DFT results

crystal & symmetry & functional & remark & E$_{form}$ [eV/atom] \\
\hline
ordered Ge$_{1.5}$Si$_{1.5}$N$_4$ & R$\bar{3}$m, no. 166 & PET-MAD-S 1.6+D3(BJ) (machine-learned potential) & - & -0.71 \\
CrFePtAu & Pmm2 & LDA & doubtful: it includes the strain energy of another functional's geometry & 0.05 \\
NbPtSSe$_3$ & P3m1, no. 156 & GGA-PBE & doubtful: it includes the strain energy of another functional's geometry & -0.60 \\
intermetallic Ti$_{12}$In$_2$TlSn & P$\bar{6}$m2, no. 187 & r²SCAN & - & -0.19 \\
Cs$_2$In$_2$Br$_3$Cl$_3$ & Fmm2, no. 42 & revTPSS & - & -1.41 \\
intermetallic MoRhNi$_2$ & P3m1, no. 156 & vdW-DF-cx & doubtful: it includes the strain energy of another functional's geometry & 0.05 \\
intermetallic TlAl$_2$ & P$\bar{3}$m1, no. 164 & GGA-PBEsol & - & 0.23 \\
TaWN2 & Imm2 & SCAN & doubtful: it includes the strain energy of another functional's geometry & -0.72 \\
La$_2$PtSnO$_6$ (lanthanum platinum tin oxide) & R$\bar{3}$, no. 148 & LAK & doubtful: it includes the strain energy of another functional's geometry & -2.39 \\
intermetallic LaRhGa$_3$ & I4mm, no. 107 & GGA-PBEsol & - & -0.72 \\
V$_3$NbC$_4$ (vanadium niobium carbide) & Cmmm, no. 65 & GGA-PBE & - & -0.49 \\
ordered Nb$_{1.5}$Ta$_{1.5}$Al & Pmm2, no. 25 & PET-MAD-S 1.6 (machine-learned potential) & - & -0.21 \\